r²SCAN gives Sr2Pt6SiP in R-3m a volume of 19.8 Å³ per atom.

r²SCAN gives La6CoZn2 in P-62m a nearest neighbours (La–Co) of 2.78 Å and a nearest neighbours (La–Zn) of 3.27 Å.

r²SCAN gives Ca3Rh4Sn4 in I-43m a mean Bader basin volume (Ca) of 15.7 Å³, a mean Bader basin volume (Rh) of 23.4 Å³ and a mean Bader basin volume (Sn) of 28.4 Å³.

r2SCAN+rVV10 gives TlCuTcBr6 in P312 an energy above hull of 69 meV/atom, a cohesive energy of 3.02 eV/atom, a density of 5.15 g/cm³ and a formation energy with spin-orbit coupling of -0.554 eV/atom.

HSE06 gives RbCuPuCl5 in C2/c a computed least direct gap of 2.89 eV.

r²SCAN gives BiNiSe in Pmn21 a log moment slope with log volume of 6.93 and a hydrostatic bulk modulus of 83.3 GPa.

r2SCAN+rVV10 predicts that C13H13NO2S in P21 has an elastic constant (C46) of -0.1 GPa.

r²SCAN predicts that BaPd2Si2 in C2/m has an interband ε2 (0.5 eV) of 18, an interband ε2 (0.75 eV) of 15, an interband ε2 (1 eV) of 11, an interband ε2 (1.25 eV) of 12, an interband ε2 (1.5 eV) of 18 and an interband ε2 (2 eV) of 16.

r²SCAN gives CrPd5Au6 in Immm a states at the Fermi level of 0.46 per eV per atom.

r²SCAN gives CaBiVO5 in P21/c an energy of formation of -2.50 eV per atom.

HSE06 gives Ba2FeS3 in Pnma a computed least direct gap of 2.46 eV.

r2SCAN+U gives Mn3W(PO4)6 in R3 an electrons per atom (filled shells, O 2p) of 5.0 and a band centre from the valence band top (filled shells, O 2p) of -3.00 eV.

r²SCAN predicts that A-type lanthanum oxide has a hole mass (in the ab plane) of 4.4 m_e and a hole mass (along c) of 1.3 m_e.

r2SCAN+U+rVV10 gives ordered Rb0.5K0.5VCl4 in R-3 a net moment of 0.33 μB per atom.

r²SCAN predicts that YScAgZn in F-43m has an elastic constant (C11) of 103 GPa, an elastic constant (C12) of 62.3 GPa and an elastic constant (C44) of 40.2 GPa.

r²SCAN predicts that MnSn2 in Fddd has a bulk modulus of 54 GPa.

r²SCAN gives AmTiSbO6 in P312 an electron mass (in the ab plane) of 6.0 m_e and an electron mass (along c) of 7.2 m_e.

r²SCAN predicts that antiperovskite SrPt3P has an elastic constant (C11) of 216 GPa, an elastic constant (C12) of 78.8 GPa, an elastic constant (C13) of 115 GPa, an elastic constant (C33) of 240 GPa, an elastic constant (C44) of 60.6 GPa and an elastic constant (C66) of 51.7 GPa.

r2SCAN + SOC predicts that VCo in Pm-3m has an orbital moments (spins along a, V) of 0.005 μB and an orbital moments (spins along a, Co) of 0.041 μB.

r2SCAN+rVV10 predicts that Fr2CaTe2 in Ibam has an energy of formation of -1.44 eV per atom.

r²SCAN gives CsCaRhF6 in Imma a distance to the next valence band of 0.06 eV.

r²SCAN gives Ba2Pd6AgSb in C2/m a volume of 23.3 Å³ per atom.

r2SCAN+U gives UW3O11 in Pmma a net moment of 0.11 μB per atom.

r2SCAN+rVV10 shifted to the HSE06 gap predicts that KIn2AcBr6 in R3 has a refractive index at 589 nm (across c) of 2.02 and a refractive index at 589 nm (along c) of 1.99.